DFT results

## rhombohedral Rb3WO3F3 (#146)
r2SCAN meta-GGA results
CBM effective mass: 2.74 m_e